amorphous-phase InGaZnO₄, Ga atom (with a share of the trapped electrons; neighbours O at 1.85, 1.93 and 1.97 Å; nearest metal Zn at 2.42 Å; 1.53 Å from the defect) at an O vacancy (charge 0; the missing O was bonded to 1 Ga and 3 Zn; nearest metals Ga at 1.5 Å, Zn at 1.5 Å, Zn at 2.6 Å, Zn at 2.7 Å and Ga at 3.6 Å)
functional: HSE06 on r2SCAN geometries
remark: such values missed their lab check; a learned potential made the glass
C_Q (e²qQ/h) of ⁷¹Ga: -31.5 MHz
EFG asymmetry parameter η: 0.52